Computed values

r²SCAN+U predicts that Na2NiV2O4F6·2H2O [P21/c] has a bulk modulus K of 50 GPa. r²SCAN gives orthorhombic AcC₂NaO₆ [Pmc2₁] a bulk modulus K of 70 GPa. r²SCAN gives rhombohedral GeNi₂Sr [R-3m] a bulk modulus K of 81 GPa. r²SCAN gives rhombohedral Co₂CuNi₄ [R-3m] a bulk modulus K of 211 GPa. r²SCAN+rVV10 gives tetragonal AuIn₅Te₈ [P-42m] a bulk modulus K of 30 GPa. r²SCAN predicts that orthorhombic Ga₄Pt₂ScSr [Amm2] has a bulk modulus K of 90 GPa. r²SCAN predicts that MgPd4Bi [C2/m] has a bulk modulus K of 125 GPa. r²SCAN+rVV10 gives rhombohedral Br₃Y [R-3] a bulk modulus K of 13 GPa. r²SCAN gives TiV5Mn4 [P4/mmm] a bulk modulus K of 86 GPa. r²SCAN+rVV10 predicts that rhombohedral Pd₂Te₃ [R-3c] has a bulk modulus K of 84 GPa. r²SCAN predicts that Na4IrO4 [I4/m] has a bulk modulus K of 53 GPa. r²SCAN predicts that orthorhombic AlInO₃ [Pnma] has a bulk modulus K of 220 GPa.